KTaWO6 [Ima2, orthorhombic] by r²SCAN → K0 91 GPa
AgHg2GaTe4 [I-42m, tetragonal], (102) surface plane by r2SCAN+rVV10 → E_surf 0.34 J/m^2
BaTa2O6 [P-31m, trigonal] by r2SCAN0 → calculated E_gap 7.13 eV [lab value: BaTa2O6 (orthorhombic): band gap 4.1 eV]
In2TeS2 [I41md] by r²SCAN → shallow-donor binding energy in the hydrogenic effective-mass approximation 59.1 meV, donor Bohr radius 15.4 Å, static dielectric constant for point-charge screening 8.0
Mo12NiSi3 [Pmmm, orthorhombic], (212) surface plane by r²SCAN → r²SCAN adsorption energy E_ads of molecularly adsorbed NH3 -1.39 eV
Sr2ZnP2 [Cmc21, orthorhombic] by r2SCAN+rVV10 → V/N 25.0 Å^3/atom
Sc3Se4 [C2/m] by r²SCAN → shear elastic modulus 42 GPa, elastic modulus (E) 101 GPa
Sc2CuGa3 [Pmm2, orthorhombic], (111) surface plane by r²SCAN → E_surf 1.22 J/m^2
ZrTi2 [P6/mmm], (10-12) surface by r²SCAN → vacuum work function 3.66 eV
LiSr2ReN4 [P21/m, monoclinic] by r²SCAN → ion-clamped dielectric constant (r²SCAN) 4.87
CaCO3 [P321] by r²SCAN → volumetric mass density 2.70 g/cm³, energy relative to competing phases 8 meV per atom, crystal binding energy relative to isolated atoms 6.07 eV/atom [lab value: CaCO3 (R-3c): cohesive energy 2849.3 kJ/mol, or 5.9062 eV per atom (298.15 K, enthalpy of atomisation at 298 K); CaCO3 (calcite, R-3c): density 2.72 g/cm³ (from specific gravity)]
InI2Br [P1], (100) surface by r2SCAN+rVV10 → E_surf 0.20 J/m^2
Cs3Hg6Bi [R3m, rhombohedral] by r2SCAN+rVV10 → V/N 37.2 Å^3/atom
InOF [Fddd, orthorhombic] by a search for surface states (r2SCAN) (remark: may differ on a face or cut of like energy) → calculated intrusion of empty surface bands into the bulk gap 0.10 eV, calculated in-gap extent of occupied surface states above the bulk VBM 0.00 eV, calculated portion of the bandgap spanned by surface states 0.10 eV
Pd3Cu3Ga2 [P-4m2, tetragonal] by r²SCAN → net magnetization 0.00 Bohr magnetons per atom
Li4Sc2O5 [R3m] by HSE → calculated direct gap Eg^dir 5.29 eV